CdPd₅As in P4/mmm was studied in r2SCAN, where its net magnetic moment equals 0.00 μB/atom. NiTaGe in Pnma was studied in r2SCAN, where its net magnetic moment equals 0.00 μB/atom. Within PBE, ThAsTe in P4/nmm is found to have a net magnetic moment of 0.00 μB/atom. CaFeVO5 in P-1 was studied in r2SCAN+U, where its net magnetic moment equals 0.00 μB/atom. CsNaSiF6 in P4/nmm was studied in r2SCAN, where its net magnetic moment equals 0.00 μB/atom. Ra₃SeF₄ in R3̄m was studied in r2SCANh, where its net magnetic moment equals 0.00 μB/atom. U₂As₃Se in P4mm was studied in r2SCAN, where its net magnetic moment equals 0.00 μB/atom. Within r2SCAN+rVV10, As2Se3 in P-3m1 is found to have a net magnetic moment of 0.00 μB/atom.